Computed values

Formula, Symmetry, Case, Theory, Remark, Result
NiAl, "Pm-3m, no. 221", vanadium atom occupying an Al lattice site, PBEsol on r2SCAN geometries, not checked against measurements, solution energy of V relative to bulk V and bulk Al 1.30 eV
AuAl2, "Fm-3m, no. 225", "Mn_Au, element-rich limits at μi = μi(pure element) or where a vacancy formation energy reaches zero, other compounds neglected", optB86b-vdW on r2SCAN geometries, not checked against measurements, "solution energy of Mn under Au-rich conditions, relative to bulk Mn 1.90 eV; solution energy of Mn under Al-rich conditions, relative to bulk Mn 0.58 eV"
Mg atom inserted into amorphous Ni60Nb40, -, "starting positions at the largest voids, after relaxation, mean over sites", RPBE on r2SCAN geometries, not checked against measurements; a learned potential made the glass, solution energy with bulk magnesium as the reference state 1.00 eV
Ni3Si, Pm-3m, Hf on Ni's site, DFT-r2SCAN, not checked against measurements, solution energy of Hf relative to bulk Hf and bulk Ni 0.78 eV
HfB2, "P6/mmm, no. 191", "F at a vacancy trap on the B sublattice, F neighbouring 3 Hf and 4 B, vacancy creation included, F from HF precursor giving off H2, B removed to its elemental phase", DFT-r2SCAN, not checked against measurements, dissolution energy neglecting zero-point vibrations 5.55 eV; dissolution energy including zero-point vibrational energy 5.53 eV
IrSi, "Pnma, no. 62", "Rh_Si, element-rich limits at μi = μi(pure element) or where a vacancy formation energy reaches zero, other compounds neglected", optB86b-vdW on r2SCAN geometries, not checked against measurements, "solution energy of Rh under Ir-rich conditions, relative to bulk Rh 1.74 eV; solution energy of Rh under Si-rich conditions, relative to bulk Rh 3.03 eV"
glassy TiSi2O6, -, "one H2O molecule, lowest-energy solute site in one amorphous cell, centred 2.46 Å from the nearest atom of the solute-free host, minimum solute–host separation r(H–O) = 2.10 Å", r2SCAN on r2SCAN+rVV10 geometries, not checked against measurements; a learned potential made the glass; bonds of the glass change, "binding energy of the dissolved species in the host (free gas as zero, negative if bound) -0.87 eV"
one Be interstitial in carbon-doped oxide (SiCOH) with one in four bridges being CH2, -, "q = +2, EF = Eg/2 above the VBM, average of the lowest-energy sites of all cells", PBEsol on r2SCAN geometries, not checked against measurements; the glass is a bond-switching model, solution energy with bulk beryllium as the reference state 2.03 eV; formation energy with μ_Be set to the energy of an isolated Be atom -1.95 eV